Computed values

crystal & space group & theory & result \\
\hline
AgGaCr$_4$Se$_8$ & #216 & r²SCAN & magnetization M 0.9 Bohr magnetons per atom \\
SrAgSn & Pnma & r²SCAN & interband part of Im ε(ω) at a photon energy of 3 eV 9.0; interband part of Im ε(ω) at a photon energy of 5 eV 5.2 \\
K$_3$GaTe$_3$ & #14 & r²SCAN+rVV10 & mean atomic volume 37 Å³ per atom \\
Nb$_3$Al$_3$C & #227 & r²SCAN & interband part of Im ε(ω) at a photon energy of 3 eV 17; interband part of Im ε(ω) at a photon energy of 5 eV 10 \\